Calculated properties

- Ag5As (silver arsenide) (R32), ε_biax = +0.8% in the (0001) plane: PET-OMAD-S (machine-learned potential) volume per atom 17.0 Å³ per atom
- Ge4 Si3 Sn1 (Pmm2), ε_biax = -1.5% in the (001) plane: r2SCAN volume per atom 22.5 Å³ per atom